Calculated properties

Formula	Space group	Case	Method	Remark	Energy per unit cross-sectional area to cleave into two relaxed surfaces [J/m²]
Cu	Fm$\bar{3}$m, cubic	cleavage along a (111) plane doped with Mn at Cu sites, Mn areal density 6.03 nm⁻², i.e. 1 per 3 in-plane primitive cells, uncharged cell, interlayer spacing 2.06 Å at the cut	RPBE on rescaled r2SCAN geometries	not checked against measurements	2.31
Ir	Fm$\bar{3}$m, cubic	cleavage along a (111) plane doped with Ca at Ir sites, Ca areal density 3.91 nm⁻², i.e. 1 per 4 in-plane primitive cells, uncharged cell, interlayer spacing 2.22 Å at the cut	PBEsol on rescaled r2SCAN geometries	not checked against measurements	3.98